Relaxed structures from a DFT study of these cases:
- the reaction Al(tfac)* + F* + Htfac(g) → Al(tfac)2* + HF(g) (tfac = trifluoroacetylacetonate) at a top Al atom (originally bonded to 6 F) on α-AlF3(01-12) at its sixfold site
- the reaction Al(tfac)2* + F* → Al vacancy + AlF(tfac)2(g) (tfac = trifluoroacetylacetonate) at a top Al atom (originally bonded to 6 F) on α-AlF3(01-12) at its sixfold site
- the reaction Al* + 3 F* → Al vacancy + AlF3(g) at a top Al atom (originally bonded to 6 F) on α-AlF3(01-12) at its sixfold site
- the reaction Al* + 3 F* + 2 Htfac(g) → Al vacancy + AlF(tfac)2(g) + 2 HF(g) (tfac = trifluoroacetylacetonate) at a top Al atom (originally bonded to 6 F) on α-AlF3(01-12) at its sixfold site
- the vacancy left by removing a top Al atom (originally bonded to 6 F) and 3 F on α-AlF3(01-12) at its sixfold site
- the etch reaction AlF3(s) + 2 Htfac(g) → AlF(tfac)2(g) + 2 HF(g) (tfac = trifluoroacetylacetonate) of bulk AlF3 (R-3c)
- a top Al atom (originally bonded to 6 F) carrying 1 tfac (the surface has 1 F fewer; tfac = trifluoroacetylacetonate) on α-AlF3(01-12) at its sixfold site
- a top Al atom (originally bonded to 6 F) carrying 2 tfac (the surface has 2 F fewer; tfac = trifluoroacetylacetonate) on α-AlF3(01-12) at its sixfold site

They can include metastable forms and reference structures, such as a clean host or a free molecule. Learned potentials proposed many of the starting structures, and made any amorphous part.

A slab (Al48C10F148H8O4), relaxed in r2SCAN+rVV10 with the first 56 atoms held:
218
Lattice="13.872 0 0 0.5614 13.8607 0 0 0 30" pbc="T T F"
F 6.68 0.451 6
F 13.616 0.451 6.001
F 3.353 3.916 6
F 10.285 3.914 6.001
F 6.958 7.379 6.001
F 13.898 7.383 6
F 3.633 10.847 6
F 10.57 10.849 6
F 1.965 0.369 7.363
F 8.901 0.369 7.363
F 3.991 1.794 7.396
F 10.927 1.794 7.397
F 5.574 3.834 7.363
F 12.509 3.834 7.362
F 0.663 5.26 7.395
F 7.6 5.259 7.396
F 2.246 7.3 7.363
F 9.181 7.299 7.362
F 4.272 8.725 7.396
F 11.207 8.725 7.395
F 5.854 10.765 7.363
F 12.791 10.765 7.363
F 0.944 12.19 7.396
F 7.88 12.19 7.396
Al 0.153 0.141 7.579
Al 7.089 0.141 7.579
Al 3.762 3.606 7.579
Al 10.697 3.606 7.58
Al 0.434 7.072 7.579
Al 7.37 7.071 7.579
Al 4.042 10.536 7.579
Al 10.978 10.537 7.579
Al 3.605 0.18 7.966
Al 10.541 0.18 7.967
Al 0.277 3.646 7.966
Al 7.214 3.645 7.967
Al 3.886 7.111 7.966
Al 10.822 7.111 7.965
Al 0.559 10.576 7.966
Al 7.494 10.576 7.966
F 6.93 1.913 8.076
F 13.866 1.913 8.076
F 2.002 3.298 8.083
F 8.938 3.297 8.086
F 3.603 5.378 8.076
F 10.539 5.378 8.075
F 5.611 6.763 8.085
F 12.546 6.763 8.082
F 7.211 8.843 8.075
F 14.147 8.843 8.077
F 2.283 10.227 8.084
F 9.219 10.228 8.083
F 3.883 12.308 8.076
F 10.819 12.308 8.077
F 5.891 13.693 8.084
F 12.827 13.693 8.084
F 4.144 3.339 9.417
F 0.817 6.795 9.415
F 7.747 6.806 9.42
F 4.424 10.266 9.414
F 11.339 10.28 9.445
F 1.089 13.744 9.446
F 8.025 13.745 9.433
F 11.058 3.354 9.455
F 3.28 0.611 9.612
F 10.228 0.598 9.613
F 6.915 4.074 9.616
F 13.845 4.051 9.618
F 3.565 7.543 9.611
F 10.504 7.519 9.615
F 7.193 11.009 9.613
F 14.115 11.006 9.609
F 5.452 0.608 10.873
F 12.401 0.592 10.884
F 7.602 2.021 10.901
F 2.134 4.065 10.859
F 9.07 4.066 10.947
F 4.273 5.491 10.871
F 11.209 5.474 10.926
F 5.732 7.54 10.871
F 12.674 7.523 10.859
F 0.963 8.937 10.856
F 7.88 8.953 10.869
F 2.413 10.996 10.859
F 9.35 11.001 10.939
F 4.551 12.419 10.863
F 11.498 12.4 10.899
F 0.674 1.997 10.952
Al 3.879 3.748 11.128
Al 0.55 7.204 11.125
Al 7.488 7.215 11.132
Al 4.16 10.679 11.123
Al 0.266 0.261 11.186
Al 7.205 0.283 11.16
Al 10.827 3.733 11.211
Al 11.106 10.663 11.194
Al 3.738 0.288 11.338
Al 10.683 0.268 11.33
Al 7.347 3.755 11.349
Al 4.019 7.22 11.341
Al 10.958 7.206 11.349
Al 0.701 10.662 11.329
Al 7.628 10.682 11.345
Al 0.423 3.743 11.351
F 10.431 2.017 11.62
F 3.488 2.051 11.612
F 5.589 3.43 11.597
F 12.559 3.4 11.611
F 7.086 5.522 11.606
F 14.042 5.509 11.607
F 2.268 6.888 11.611
F 9.197 6.891 11.616
F 3.767 8.983 11.611
F 10.702 8.962 11.609
F 12.837 10.317 11.6
F 5.869 10.356 11.591
F 7.368 12.443 11.612
F 14.32 12.416 11.621
F 2.549 13.811 11.634
F 9.491 13.809 11.615
F 6.878 0.736 12.897
F 3.59 4.23 12.868
F 7.168 7.686 12.868
F 14.113 7.681 12.861
F 10.875 11.084 12.942
F 3.867 11.155 12.862
F 13.783 0.648 12.974
F 10.594 4.128 12.957
F 1.131 10.375 13.04
F 11.705 13.84 13.04
F 4.141 0.007 13.051
F 0.872 3.506 13.055
F 7.662 3.502 13.074
F 4.406 6.952 13.065
F 11.364 6.972 13.059
F 7.944 10.387 13.063
F 9.034 0.748 14.242
F 11.312 2.068 14.32
F 12.729 4.186 14.332
F 13.002 11.122 14.345
F 2.141 0.703 14.353
F 4.291 2.17 14.378
F 0.993 5.64 14.421
F 7.875 5.639 14.437
F 2.396 7.624 14.419
F 9.323 7.632 14.428
F 4.567 9.093 14.399
F 11.533 9.058 14.43
F 1.26 12.536 14.389
F 8.143 12.544 14.357
Al 3.977 3.902 14.516
F 5.718 4.149 14.528
Al 0.652 7.364 14.504
Al 7.586 7.377 14.512
Al 4.263 10.833 14.508
F 5.998 11.071 14.498
Al 0.422 0.407 14.636
Al 7.307 0.418 14.566
Al 11.014 3.845 14.697
Al 11.254 10.812 14.677
Al 10.74 0.435 14.762
Al 0.852 10.792 14.838
Al 3.882 0.426 14.863
Al 0.557 3.897 14.871
Al 7.51 3.882 14.893
Al 11.1 7.344 14.884
Al 4.159 7.352 14.892
Al 7.783 10.805 14.888
F 0.165 2.107 15.031
F 9.267 3.499 14.968
F 10.727 5.586 15.027
F 9.53 10.456 14.98
F 10.892 12.584 14.987
F 5.652 0.086 15.071
F 7.146 2.09 15.129
F 2.363 3.543 15.096
F 3.815 5.555 15.116
F 5.955 7.025 15.087
F 12.916 7.008 15.107
F 0.5 9.012 15.112
F 7.418 9.006 15.148
F 2.648 10.467 15.071
F 4.087 12.484 15.111
O 13.118 13.786 15.509
O 10.308 0.981 16.435
F 7.844 0.007 16.528
F 3.614 0.849 16.46
O 11.363 3.556 16.472
F 0.332 4.271 16.487
F 7.343 4.256 16.523
F 10.823 7.662 16.515
F 3.89 7.761 16.488
O 11.553 10.742 16.485
F 0.659 11.198 16.46
F 7.591 11.21 16.505
F 0.967 0.271 16.56
C 13.188 13.453 16.801
C 9.52 1.546 17.261
C 13.763 0.343 17.482
C 10.7 3.68 17.537
C 11.665 11.452 17.499
C 12.47 12.645 17.621
C 8.338 0.668 17.672
F 13.516 1.624 17.672
H 10.732 5.76 17.85
C 9.678 2.752 17.888
F 7.325 1.305 18.208
C 11.003 4.848 18.398
H 12.087 4.898 18.532
H 9.952 10.802 18.513
F 9.281 13.539 18.475
F 0.905 13.672 18.592
H 8.971 3.032 18.654
C 11.016 10.926 18.734
H 12.737 12.806 18.659
H 11.405 9.924 18.929
H 10.489 4.82 19.355
H 11.147 11.565 19.602

A slab (Al48C10F148H8O4), relaxed in r2SCAN+rVV10 with the first 56 atoms held:
218
Lattice="13.872 0 0 0.5614 13.8607 0 0 0 30" pbc="T T F"
F 6.68 0.451 6
F 13.616 0.451 6.001
F 3.353 3.916 6
F 10.285 3.914 6.001
F 6.958 7.379 6.001
F 13.898 7.383 6
F 3.633 10.847 6
F 10.57 10.849 6
F 1.965 0.369 7.363
F 8.901 0.369 7.363
F 3.991 1.794 7.396
F 10.927 1.794 7.397
F 5.574 3.834 7.363
F 12.509 3.834 7.362
F 0.663 5.26 7.395
F 7.6 5.259 7.396
F 2.246 7.3 7.363
F 9.181 7.299 7.362
F 4.272 8.725 7.396
F 11.207 8.725 7.395
F 5.854 10.765 7.363
F 12.791 10.765 7.363
F 0.944 12.19 7.396
F 7.88 12.19 7.396
Al 0.153 0.141 7.579
Al 7.089 0.141 7.579
Al 3.762 3.606 7.579
Al 10.697 3.606 7.58
Al 0.434 7.072 7.579
Al 7.37 7.071 7.579
Al 4.042 10.536 7.579
Al 10.978 10.537 7.579
Al 3.605 0.18 7.966
Al 10.541 0.18 7.967
Al 0.277 3.646 7.966
Al 7.214 3.645 7.967
Al 3.886 7.111 7.966
Al 10.822 7.111 7.965
Al 0.559 10.576 7.966
Al 7.494 10.576 7.966
F 6.93 1.913 8.076
F 13.866 1.913 8.076
F 2.002 3.298 8.083
F 8.938 3.297 8.086
F 3.603 5.378 8.076
F 10.539 5.378 8.075
F 5.611 6.763 8.085
F 12.546 6.763 8.082
F 7.211 8.843 8.075
F 14.147 8.843 8.077
F 2.283 10.227 8.084
F 9.219 10.228 8.083
F 3.883 12.308 8.076
F 10.819 12.308 8.077
F 5.891 13.693 8.084
F 12.827 13.693 8.084
F 4.143 3.34 9.419
F 11.071 3.347 9.438
F 0.814 6.794 9.416
F 7.747 6.801 9.417
F 4.421 10.264 9.412
F 11.341 10.282 9.447
F 1.09 13.747 9.443
F 8.02 13.755 9.45
F 3.286 0.617 9.611
F 10.237 0.603 9.614
F 6.902 4.061 9.617
F 13.834 4.052 9.618
F 3.565 7.542 9.611
F 10.507 7.525 9.616
F 7.194 11.001 9.612
F 14.114 11.006 9.608
F 5.458 0.609 10.899
F 12.404 0.603 10.88
F 7.603 2.019 10.931
F 2.126 4.063 10.86
F 9.067 4.067 10.899
F 4.27 5.489 10.871
F 11.21 5.478 10.904
F 5.731 7.537 10.873
F 12.674 7.525 10.868
F 0.961 8.937 10.855
F 7.881 8.943 10.863
F 2.412 10.996 10.857
F 9.353 10.994 10.938
F 4.549 12.419 10.855
F 11.511 12.405 10.907
F 0.663 2.005 10.954
Al 3.877 3.748 11.129
Al 0.551 7.207 11.127
Al 7.488 7.211 11.13
Al 4.161 10.679 11.121
Al 0.266 0.263 11.182
Al 7.211 0.274 11.201
Al 10.817 3.74 11.168
Al 11.107 10.668 11.196
Al 3.742 0.288 11.333
Al 10.689 0.275 11.336
Al 0.415 3.748 11.35
Al 7.348 3.751 11.349
Al 4.019 7.219 11.341
Al 0.7 10.664 11.327
Al 7.629 10.672 11.346
Al 10.958 7.21 11.352
F 10.434 2.034 11.617
F 3.486 2.054 11.611
F 5.589 3.437 11.616
F 12.541 3.422 11.623
F 7.089 5.518 11.597
F 14.038 5.512 11.609
F 2.267 6.887 11.611
F 9.201 6.885 11.613
F 3.764 8.981 11.61
F 10.707 8.963 11.621
F 5.866 10.347 11.586
F 12.837 10.318 11.6
F 7.37 12.425 11.609
F 14.319 12.419 11.619
F 2.548 13.817 11.622
F 9.51 13.8 11.614
F 6.924 0.685 12.936
F 3.558 4.234 12.863
F 10.536 4.18 12.918
F 7.172 7.664 12.871
F 14.114 7.677 12.866
F 10.876 11.101 12.941
F 3.867 11.155 12.857
F 4.119 0.004 13.041
F 11.178 0.028 13.049
F 13.792 0.658 12.969
F 1.129 10.367 13.035
F 0.836 3.515 13.066
F 7.731 3.543 13.067
F 4.401 6.944 13.065
F 11.358 6.946 13.067
F 7.94 10.34 13.055
F 9.075 0.786 14.208
F 11.298 2.138 14.344
F 13.005 11.13 14.337
F 8.158 12.489 14.291
F 2.147 0.71 14.357
F 4.282 2.182 14.388
F 5.709 4.182 14.445
F 12.693 4.185 14.387
F 0.969 5.636 14.446
F 2.391 7.611 14.422
F 9.331 7.612 14.409
F 4.562 9.087 14.386
F 11.545 9.07 14.407
F 1.268 12.531 14.353
Al 3.973 3.911 14.503
F 7.888 5.633 14.48
Al 0.648 7.369 14.513
Al 7.591 7.371 14.518
Al 4.263 10.829 14.503
F 5.995 11.059 14.504
Al 0.429 0.394 14.627
Al 10.964 3.898 14.595
Al 7.36 0.362 14.663
Al 11.256 10.824 14.672
Al 3.893 0.42 14.846
Al 10.735 0.464 14.771
Al 0.854 10.795 14.83
Al 0.558 3.886 14.882
Al 7.477 3.87 14.882
Al 4.161 7.352 14.892
Al 11.101 7.37 14.894
Al 7.791 10.804 14.879
F 5.629 0.063 15.02
F 0.169 2.096 15.038
F 7.107 2.116 15.028
F 9.539 10.449 14.975
F 10.898 12.611 14.984
F 9.291 3.529 15.065
F 2.356 3.553 15.098
F 3.813 5.554 15.128
F 10.757 5.575 15.096
F 5.954 7.023 15.085
F 12.909 7.02 15.112
F 0.501 9.018 15.116
F 2.647 10.459 15.064
F 4.074 12.479 15.11
F 7.431 8.996 15.15
O 13.131 13.799 15.501
O 7.825 0.054 16.405
O 10.373 1.082 16.448
F 0.668 11.227 16.447
F 1.007 0.186 16.524
F 3.648 0.839 16.46
F 0.29 4.231 16.495
F 7.246 4.21 16.511
F 10.808 7.727 16.502
F 3.889 7.772 16.485
O 11.549 10.782 16.483
F 7.588 11.177 16.508
F 11.41 3.492 16.57
C 13.205 13.448 16.79
C 9.775 1.867 17.252
C 13.825 0.263 17.471
C 7.639 0.702 17.473
C 11.539 11.563 17.452
C 12.432 12.689 17.604
H 5.546 0.789 17.703
F 13.649 1.547 17.71
C 10.598 3.096 17.663
C 8.561 1.705 17.867
F 9.883 4.146 17.992
H 9.607 11.362 18.183
C 6.417 0.419 18.26
H 6.85 13.196 18.315
H 8.264 2.417 18.622
F 11.457 2.823 18.633
C 10.625 11.22 18.572
F 0.96 13.53 18.55
H 12.684 12.832 18.65
H 10.71 10.156 18.799
H 6.433 0.87 19.249
H 10.771 11.831 19.459
